Calculated properties

Calculations on polar o-ZrO2 with 6.25% of the cations replaced by Sc and 1.56% of the O sites left vacant as compensation (film orientation (001), -1% biaxial strain, Zr30Sc2O63 simulation cell, one quasi-random structure) with r²SCAN+rVV10 yield a mass density ρ of 5.951 g/cm3 and an effective polar phonon wavenumber of 313 cm⁻¹.
Calculations on the gas-phase reaction Al(OEt)3 → AlH(OEt)2 + MeCHO with r²SCAN-D4//PBE0-D3(BJ) (remark: not checked against measurements; the saddle lies below the separated products) yield a ΔH^‡(298 K), single step of 149.6 kJ mol⁻¹.
With transition-state theory on HSE06-D3(BJ)//r²SCAN+rVV10, we obtain for the reaction SiH4(g) + H* → SiH3* + H2(g) (exchange with a surface group; the molecule's Si atom gives one of its own H atoms to the leaving group, and takes the surface's) at a surface Si atom on H-covered pseudomorphic Si0.75Ge0.25(001)-2×1 with the in-plane lattice of Si, film strain −1.0% (2.36 nm² surface cell) (remark: not checked against measurements; one random arrangement of the alloy) a log10 of the rate in s⁻¹ per unoccupied site for gas-phase reactant at 1 Torr crossing the barrier at 400 °C of -10.8, a log10 of the rate in s⁻¹ per unoccupied site for gas-phase reactant at 1 Torr crossing the barrier at 600 °C of -7.1, a log10 of the rate in s⁻¹ per unoccupied site for gas-phase reactant at 1 Torr crossing the barrier at 800 °C of -4.8, a log10 of the rate in s⁻¹ per unoccupied site for gas-phase reactant at 1 Torr crossing the barrier at 1000 °C of -3.1, a log₁₀ of the first-order rate constant for reaction from the adsorbed state, in s⁻¹, at 400 °C of -4.0 and a log₁₀ of the first-order rate constant for reaction from the adsorbed state, in s⁻¹, at 600 °C of 0.0.
Calculations on the NH3* + F* → NH2* + HF* step on the (110) surface of NiAl with mixed Al/Ni termination with harmonic transition-state theory on RPBE//rev-vdW-DF2 yield a log10 of the site-normalized forward rate constant in s⁻¹ at unit coverages, 200 °C of -3.4, a log10 of the site-normalized forward rate constant in s⁻¹ at unit coverages, 300 °C of -0.8, a log10 of the site-normalized forward rate constant in s⁻¹ at unit coverages, 400 °C of 0.9 and a log10 of the reverse rate constant in s⁻¹ at 300 °C, per site at unit coverages of 9.6.
With RPBE//rev-vdW-DF2, we obtain for the reaction IrF5* + AlH3F* → IrHF5* + AlH2F* on the Al/Ir-terminated IrAl(110) surface (remark: this method puts whole depositions too far uphill; a bond is so stretched that an adsorbate may be little more than its pieces) a reaction energy for separately adsorbed reactants and products of 0.42 eV.
Calculations on BH2OH_ads on molybdenum (110) with RPBE//rev-vdW-DF2 (remark: the same calculation in rev-vdW-DF2 missed its lab check on binding energies) yield a Gibbs adsorption energy within the harmonic approximation at 200 °C and 10 Pa of -0.18 eV, a Gibbs adsorption energy within the harmonic approximation at 300 °C and 10 Pa of 0.09 eV and a Gibbs adsorption energy within the harmonic approximation at 400 °C and 10 Pa of 0.35 eV.
Calculations on H2 adsorbed on amorphous Al2O3 surface with 7.2 OH groups per nm² after chemisorption of Mo(C6H6)2 as Mo(C6H6)* with elimination of C6H6 (supercell area 1.11 nm², p_gas = 10 Pa) with transition-state theory on optB88-vdW//r²SCAN+rVV10 (remark: not checked against measurements; one patch of a glass that a learned potential made; the precursor's own reaction is doubtful; the slab has a lower form) yield a log10 of the equilibrium site occupancy (fraction of sites) by the intact molecule at 250 °C, neglecting reactions of -8.4.
With r²SCAN molecular dynamics, we obtain for the recoil ejection of SiF from the surface of surface formed when 1.7 F atoms per nm² are added to clean Si(100) with p(2×2) dimer buckling (1.18 nm² cell, 0 K, one simulation of a 8.285 eV kick along the outward normal to the whole SiF unit, which is anchored by 3 Si-Si bonds and whose Si sits 1.51 Å below the top atom) an E_kin,⊥(SiF) at t = 99.76 fs of 1.26 eV and an E_kin,⊥(SiF) at t = 122.62 fs of 1.07 eV.
Calculations on β-Ga2O3 (C2/m) with substitutional In_Ga at a concentration of 1.6×10²¹ cm⁻³ (4.17% of Ga sites) (ordered array of neutral impurities, 6 nearest-neighbor O, pure host's r2SCAN lattice, local symmetry Cs, spin-orbit coupling neglected) with DFT-r2SCAN (remark: not checked against measurements) yield an electron–dopant coupling strength (RMS matrix element × cell volume, Δk = 0.67 Å⁻¹, 1.21 eV from the CB edge) of 3 eV Å³.
Calculations on N on O's site in amorphous In-Zn oxide (In:Zn = 1:1) (at an O site originally bonded to Zn at 1.96 Å, In at 2.09 Å, In at 2.14 Å, Zn at 2.22 Å, Fermi level at the conduction band minimum, against ½N2 and ½O2) with HSE06 (relaxed in HSE06) (remark: a learned potential made the glass; not checked against measurements, and a related check on crystals missed; one site in one model) yield a formation energy of the defect in the 0 charge state of 4.58 eV and a formation energy of the defect in the -1 charge state of 4.34 eV.
Calculations on a Sb-for-In substitution in IGZO in No. 160 (ordered host, 1×10²⁰ defects per cm³ in charge state +2, excluding free-carrier scattering) with HSE06 (partly with r²SCAN force constants) + T-matrix and Boltzmann transport (remark: the same calculation in r2SCAN missed its lab check on dopants that give free carriers; the defect's scattering is probably a little low; the real, disordered material conducts heat much less well) yield an in-plane (⊥ c) lattice thermal conductivity at 300 K of 25.4 W m-1 K-1 and a lattice contribution to the thermal conductivity in the c direction at 300 K of 18.3 W m-1 K-1.
Calculations on gaseous MoHF⁺ (cation of: fluorohydridomolybdenum) with ωB97M-V//ωB97X-D3(BJ) yield a ground-state multiplicity of 4.